Formula & Space group & Case & Functional & Remark & Result \\
\hline
a-Ru₆₀Ta₁₅C₂₅ & - & melted and then quenched & PBEsol & some light atoms bonded to each other; a learned potential made the glass & density 12.2 g/cm³ \\
CoSi2 & Fm-3m & randomly placed Ni atoms on Co sites, 25.1 per 100 lattice sites, or 75% of the Co sites & PBEsol & - & density 4.97 g/cm³; volume change from the perfect crystal with as many sites (uncertain by 0.5 points or more) 2.3 % \\
nickel monosilicide & Pnma, #62 & randomly placed Cu atoms on Ni sites, concentration 6% on the nickel sublattice, 3.1 per 100 sites overall & PBEsol & - & density 6.09 g/cm³; volume change from the perfect crystal with as many sites (uncertain by 0.5 points or more) 0.4 % \\
solid W(C11H19N2)2(NtBu)O (C11H19N2 has SMILES CC(C)(C)c1cc(C(C)(C)C)[n-]n1) & - & molecular crystal, space group P-1, 2 formula units per primitive cell, hypothetical packing copied from the Mo analogue & rev-vdW-DF2 & - & density 1.482 g/cm³ \\